Computed values

Within r2SCAN-L, NiAg2Sn2 (P-6m2) is found to have a calculated bandgap energy of 0.00 eV.
Al2Se5 (I4/m) (at the lattice parameters of In2Se5) was studied in LDA, where its calculated bandgap energy equals 1.46 eV.